First-principles data

PbZrO2Se (P4/mmm), external pressure of 2.5 GPa | PBEsol | lowest optical phonon frequency at Γ (imaginary shown as negative): -201.8 cm^-1